Task: estimate the r2SCAN meta-GGA result for CuMoN2 (space group P-6m2, hexagonal).
Answer: magnetic moment 0.17 μB per atom